Simulation summary

When ε-InSe [P-6m2] is calculated with r²SCAN+D3(BJ), the softest optical mode frequency at q = 0 (negative if unstable) is 17.61 1/cm.

When Te [R3̄] (external pressure of 0.5 GPa) is calculated with PBEsol, the softest optical mode frequency at q = 0 (negative if unstable) is 67.17 1/cm.

We ran LDA on Sc2Se2Te [Immm] and found that its softest optical mode frequency at q = 0 (negative if unstable) is 49.36 1/cm.

We ran PBEsol on Ir4PdAuZn6 [I4/mmm] (+1% uniaxial strain along [001]) and found that its softest optical mode frequency at q = 0 (negative if unstable) is 63.44 1/cm.

When ZrMo₂O₈ [C2/m] is calculated with r²SCAN+D3(BJ), the softest optical mode frequency at q = 0 (negative if unstable) is 70.41 1/cm.

We ran rev-vdW-DF2 on TaWS₃Te [P3m1] and found that its softest optical mode frequency at q = 0 (negative if unstable) is 16.09 1/cm.

When LaYO₃ [R3̄] is calculated with r2SCAN, the softest optical mode frequency at q = 0 (negative if unstable) is 122.6 1/cm.

When Sn₂STe [R3̄m] (external pressure of 2 GPa) is calculated with LDA, the softest optical mode frequency at q = 0 (negative if unstable) is 17.89 1/cm.

We ran PET-OMat-S (machine-learned potential) on In₃Al₂PSb₄ [R3m] (+1% biaxial strain parallel to (0001)) and found that its softest optical mode frequency at q = 0 (negative if unstable) is 25.96 1/cm.

When Pb₂HfZrO₆ [P1] (external pressure of 6 GPa) is calculated with PET-OMat-S (machine-learned potential), the softest optical mode frequency at q = 0 (negative if unstable) is 31.18 1/cm.

When Sc₂MnAuC [P4/mmm] (external pressure of 4 GPa) is calculated with PET-OMat-S (machine-learned potential) (remark: not the ground state), the softest optical mode frequency at q = 0 (negative if unstable) is 92.72 1/cm.

We ran PBEsol on MgZn₂O₃ [I4̄m2] (-0.75% biaxial strain parallel to (110)) and found that its softest optical mode frequency at q = 0 (negative if unstable) is 115.2 1/cm, its mean phonon thermal conductivity κ_ph at a temperature of 300 K is 31.45 W m⁻¹ K⁻¹, its lattice thermal conductivity perpendicular to the c axis at 300 K is 34.76 W m⁻¹ K⁻¹ and its average κ_L at 300 K (isotopically pure) is 33.96 W m⁻¹ K⁻¹.